Computed values

| Compound | Symmetry | System | Theory | Remark | ΔE_sub [eV] |
|---|---|---|---|---|---|
| Fe₄Al₃B₂ | P4/mmm, #123 | zinc incorporated on the aluminum sublattice (Zn_Al) (next to 2 Al, 4 B and 8 Fe), 1-in-12 replacement | DFT-HSE06 | doubtful: it includes the strain energy of another functional's geometry | 2.13 |
| InGa₆P₇ | P1, #1 | zinc incorporated on the gallium sublattice (Zn_Ga) (site 2 of 3), 1-in-12 replacement | DFT-r2SCAN | doubtful | 1.00 |
| ordered PbS₀.₇₅Se₀.₁₂₅Te₀.₁₂₅ | P2/m, #10 | bismuth incorporated on the lead sublattice (Bi_Pb) (site 3 of 4), 1-in-16 replacement | DFT-HSE06 | doubtful: it includes the strain energy of another functional's geometry | 1.23 |
| SrLa₂ZrO₆ | R3, #146 | titanium incorporated on the zirconium sublattice (Ti_Zr), 1-in-4 replacement | DFT-r2SCAN | - | 1.23 |
| In₃N₂P | Cmc2₁, #36 | titanium incorporated on the indium sublattice (Ti_In) (site 3 of 3), 1-in-12 replacement | DFT-HSE06 | - | -2.09 |
| ordered Hf₀.₅Ti₀.₅TaGe | I4mm, #107 | lead incorporated on the tantalum sublattice (Pb_Ta), 1-in-10 replacement | DFT-HSE06 | - | 3.02 |
| TiNb₄WC₄ | P1̄, #2 | magnesium incorporated on the titanium sublattice (Mg_Ti), 1-in-4 replacement | DFT-PBEsol | - | 3.04 |
| ordered Ba₀.₅Ca₀.₅As | P6̄m2, #187 | germanium incorporated on the arsenic sublattice (Ge_As), 1-in-16 replacement | PBEsol+D3 | doubtful: it includes the strain energy of another functional's geometry | 1.49 |
| natisite-type Na₂TiGeO₅ | - | indium incorporated on the germanium sublattice (In_Ge), 1-in-4 replacement | DFT-r2SCAN | - | 3.63 |
| Ti₃Ni₂Au₃ | P6̄2m, #189 | platinum incorporated on the gold sublattice (Pt_Au), 1-in-9 replacement | DFT-r2SCAN | - | -0.94 |
| PtAl₅ | I4/mcm, #140 | cobalt incorporated on the platinum sublattice (Co_Pt), 1-in-4 replacement | DFT-r2SCAN | - | 1.29 |
| CsK2Sb | Fm-3m | Se substituting for Sb, 1 in 8 | SOGGA | doubtful | -0.49 |
| MgRh₆Si₄ | P6̄m2, #187 | germanium incorporated on the silicon sublattice (Ge_Si) (9-fold site), 1-in-12 replacement | DFT-PBEsol | - | 1.01 |
| 15R-SiC | - | selenium incorporated on the silicon sublattice (Se_Si) (site 3 of 5), 1-in-35 replacement | DFT-r2SCAN | - | 6.54 |
| Pd₂Ge | P31m, #157 | tin incorporated on the palladium sublattice (Sn_Pd) (11-fold site), 1-in-18 replacement | SevenNet-0 (machine-learned potential) | doubtful: it relaxed to a cell whose proportions differ from the given one's by over 8% | 0.74 |
| Pt₃In₂ | P6₃/mmc, #194 | nickel incorporated on the platinum sublattice (Ni_Pt), 1-in-24 replacement | PET-OMat-S (machine-learned potential) | - | 0.61 |
| cinnabar-type CdTe | P3121 | Al substituting for Cd, 1 in 12 | DFT-HSE06 | doubtful: it includes the strain energy of another functional's geometry | 1.19 |
| PdAl3 | P21/m | Zn substituting for Al (3-fold site), 1 in 36 | PET-MAD-S 1.6 (machine-learned potential) | doubtful | 0.01 |
| Zr3GeN | Cmcm | Sc substituting for Zr (14-fold site), 1 in 18 | mBEEF | doubtful: it includes the strain energy of another functional's geometry | 0.22 |
| ordered In₀.₂₅Ga₀.₇₅Se | - | germanium incorporated on the gallium sublattice (Ge_Ga) (site 3 of 3) in a sheet, 1-in-12 replacement | PET-MAD-S 1.6+D3(BJ) (machine-learned potential) | - | 1.36 |
| Mg2Cd3S4Se | Imm2 | Te substituting for S (site 2 of 4), 1 in 20 | rev-vdW-DF2 | doubtful: it includes the strain energy of another functional's geometry | 0.86 |
| BaMgAu2Al2 | P-3m1 | K substituting for Ba, 1 in 9 | PET-OMat-S (machine-learned potential) | - | 1.08 |
| Ba₂HfTe₄ | P2₁/m, #11 | vanadium incorporated on the hafnium sublattice, 1-in-4 replacement | DFT-r2SCAN | - | 1.76 |
| Y3Sc2Al2N7 | C2/m | O substituting for N (next to 3 Al and 3 Y), 1 in 21 | MS-B86bl | doubtful: it includes the strain energy of another functional's geometry | -2.93 |